At the RPBE//r2SCAN+rVV10 level, the etch step *OH + *OH → *O + H2O(g) (H2O forming from OH and a neighbouring OH; once the site has reacted with 2 HBr) on clean hexagonal La₂O₃(0001) (1.20 nm² supercell) (remark: not checked against measurements; a higher saddle may lie on the way; includes a rearrangement after desorption; the initial surface may have a lower form) shows an overall barrier (largest rise from any state to a later one, desorption included) of 1.22 eV.